CeTlP2S7 in P21/c, No. 14
functional: r²SCAN+rVV10
electron mass parallel to the c-axis: 48 m0

Au6Cs4S5 in P31m, No. 157
functional: r²SCAN+rVV10
electron effective mass in the ab plane: 0.71 m0
electron mass parallel to the c-axis: 0.74 m0

PdK2F4 in C2/m, No. 12
functional: r²SCAN
electron m* (∥ b): 2.5 m0
electron effective mass perpendicular to the ab plane: 27 m0

AgClO4·H2O in Pbca, No. 61
functional: r²SCAN+rVV10
electron mass parallel to the c-axis: 0.54 m0
conduction-band effective mass along a: 0.55 m0
electron m* (∥ b): 0.57 m0

Mo3UCs2O12 in P2/c, No. 13
functional: r²SCAN+U
conduction-band effective mass along a: 0.77 m0
electron effective mass perpendicular to the ab plane: 1.4 m0
electron m* (∥ b): 2.7 m0

Mn2Ti2O5Br2 in I4/mmm
functional: r²SCAN+U+rVV10
electron effective mass in the ab plane: 0.68 m0

BaP in Pbca, No. 61
functional: r²SCAN+rVV10
conduction-band effective mass along a: 0.44 m0
electron mass parallel to the c-axis: 0.80 m0
electron m* (∥ b): 1.2 m0

Rb3GdF6 in C2
functional: r²SCAN
electron mass in a direction 6° away from the perpendicular to the b–c plane: 0.54 m0
electron m* (∥ b): 0.57 m0
me* at 6° from c: 0.61 m0

Ga2MnI4Br4 in C2/m, No. 12
functional: r²SCAN+U+rVV10
conduction-band effective mass along a: 0.44 m0
electron m* (∥ b): 0.84 m0
electron effective mass perpendicular to the ab plane: 2.3 m0

C13H18N2O in P21, No. 4
functional: r²SCAN+rVV10
electron m* (∥ b): 4.8 m0
conduction-band effective mass along a: 10 m0

ScBa2Cl7 in P21/c, No. 14
functional: r²SCAN+rVV10
conduction-band effective mass along a: 2.4 m0
electron m* (∥ b): 8.8 m0

HgCs2I4 in P21/m, No. 11
functional: r²SCAN+rVV10
electron m* (∥ b): 0.34 m0
me* at 15° from c: 0.62 m0
electron mass in a direction 15° away from the perpendicular to the b–c plane: 1.4 m0

HfPu2Rb2Se6 in C2/m, No. 12
functional: r²SCAN+rVV10
electron m* (∥ b): 5.8 m0
conduction-band effective mass along a: 13 m0

Rb2CuIrCl6 in P-3m1
functional: r²SCAN+rVV10
electron effective mass in the ab plane: 0.98 m0
electron mass parallel to the c-axis: 3.6 m0

Cu3CaBa2F14 in C2/c, No. 15
functional: r²SCAN
electron m* (∥ b): 5.8 m0

CrNa3Cl6 in P-31c, No. 163
functional: r²SCAN+U
electron effective mass in the ab plane: 14 m0
electron mass parallel to the c-axis: 4.8 m0